{"compound": "oxygen vacancy near the a-ZrO2/a-Al2O3 interface", "system": "a-ZrO2 side, 1.7 Å from interface 2, local coordination 1 Al + 2 Zr", "method": "HSE06 hybrid DFT", "remark": "one site in one model; the glass itself may hold the carrier; a nearby site is lower; a lower state of another sort isn't counted; includes a wider rearrangement of the stack; the carrier is trapped on other atoms nearby; not converged with the cell's size; a lower structure may be missing; this method missed its lab check", "vertical defect level above the valence band edge of amorphous ZrO2, charge state +1 to +2 [eV]": 2.95, "structural relaxation energy after vertical charging, q = +1 to q = +2 [eV]": 1.15, "mass-weighted atomic displacement on charge capture or emission, ΔQ (+2/+1) [amu^½ Å]": 3.4}
{"compound": "oxygen vacancy near the a-ZrO2/a-SiO2 interface", "system": "5.6 Å deep in the a-ZrO2 layer measured from interface 1, bonded to 3 Zr", "method": "HSE06 hybrid DFT", "remark": "one site in one model; the glass itself may hold the carrier; this method missed its lab check; includes rebonding", "vertical defect level above the valence band edge of amorphous ZrO2, charge state +1 to 0 [eV]": 5.20, "structural relaxation energy after vertical charging, q = +1 to q = 0 [eV]": 0.73, "vertical defect level above the valence band edge of amorphous ZrO2, charge state 0 to +1 [eV]": 3.42, "structural relaxation energy after vertical charging, q = 0 to q = +1 [eV]": 1.05, "mass-weighted atomic displacement on charge capture or emission, ΔQ (+1/0) [amu^½ Å]": 13.2}